cubic Ti3Sc2Ca3O12 (space group Ia-3d, No. 230)
functional: DD-r2SCANH
E_g^dir − E_g (DD-r2SCANH): 0.00 eV

rhombohedral YKTe2 (space group R-3m, No. 166)
functional: r2SCAN, averaged at 300 K
mean hole effective mass m_h*: 0.553 m_e

trigonal GaBaSiH (space group P3m1, No. 156)
functional: HSE06
net spin moment: 0.00 μB per atom

rhombohedral CaGe2As2 (space group R-3m, No. 166)
functional: HSE06
computed energy gap: 0.00 eV